Computed values

Q: What does r²SCAN+rVV10 give for an adatom of S on the S face on free-standing monolayer MoSSe (Janus 2H) (remark: such values missed their lab check)?
A: The (+1/0) level relative to the valence band maximum is -0.29 eV, the donor ionization energy (+1/0) is 1.96 eV and the (+1/0) transition level referenced to vacuum is -6.17 eV.

Q: What does PBEsol + Boltzmann transport with a constant mean free path give for BaPtIn₂ (Cmcm) (r2SCAN-optimized geometry with lattice parameters a < c < b) (remark: not checked against measurements)?
A: The orbital contribution to the transverse MR ratio (3-axis avg., B·λ = 100 T·nm) is 1.7 %, the orbital contribution to the transverse MR ratio (3-axis avg., B·λ = 1000 T·nm) is 40 %, the orbital Δρ_∥/ρ_0 averaged over three axes at Bℓ = 100 T·nm is 0.57 % and the orbital Δρ_∥/ρ_0 averaged over three axes at Bℓ = 1000 T·nm is 13 %.

Q: What does ωB97M-V//ωB97X-D3(BJ) give for the gas-phase dissociative ionization e⁻ + FeCpH(CO) → FeH(CO) + Cp⁺ + 2 e⁻ (remark: not checked against measurements)?
A: The thermochemical threshold at 0 K is 11.45 eV.

Task: estimate the r²SCAN-D4//ωB97X-D3(BJ) result for the gas-phase dissociative ionization e⁻ + TiCl2(OEt) → TiCl(OEt)⁺ + Cl + 2 e⁻ (remark: not checked against measurements).
Answer: thermochemical threshold at 0 K 11.83 eV

Q: What does r²SCAN give for Ni substituting for Cu at the (101)[010] symmetric tilt grain boundary in θ-CuAl2 (substituting for Cu on the boundary plane, one solute atom per 0.92 nm²) (remark: not checked against measurements; a lower structure of the clean boundary exists)?
A: The energy of the segregated solute minus that of the solute on a substitutional site in bulk CuAl₂ is -0.03 eV.

Q: What does r²SCAN+rVV10 give for the etch step *Zr + *OH + HBr(g) → *Zr-Br + H2O(g) (HBr turning OH into H2O) on hydroxylated monoclinic ZrO2(-111), with 2.3 terminal OH, 2.3 bridging OH and 2.3 H2O per nm² (supercell cross-section 1.33 nm²)?
A: The change in perpendicular dipole moment per cell from the starting surface to the end of the step (positive towards the vacuum, any evolved gas removed) is -0.22 e Å.

Q: What does scalar-relativistic r²SCAN give for a single gas-phase pair of neutral He and W atoms (energetically lowest electronic state obtained)?
A: The excitation energy from the lowest to the next electron configuration found at 0.35 Å is 0.45 eV, the excitation energy from the lowest to the next electron configuration found at 0.4 Å is 0.49 eV, the excitation energy from the lowest to the next electron configuration found at 0.45 Å is 0.35 eV, the excitation energy from the lowest to the next electron configuration found at 0.5 Å is 0.19 eV, the excitation energy from the lowest to the next electron configuration found at 0.6 Å is 0.08 eV and the excitation energy from the lowest to the next electron configuration found at 0.7 Å is 0.01 eV.

Task: estimate the r²SCAN result for a Ga atom (bonded to 4 O; 2.39 Å from the defect) at interstitial H (charge +1; as a hydroxyl; nearest metals Ga at 2.4 Å, Ga at 2.5 Å, Ga at 2.5 Å, Ga at 2.7 Å and In at 3.2 Å) in amorphous indium gallium zinc oxide with an atomic ratio of In:Ga:Zn = 1:3:2 (remark: such values missed their lab check; a learned potential made the glass).
Answer: nuclear quadrupole coupling constant C_Q of ⁷¹Ga -17.6 MHz and η (EFG) 0.87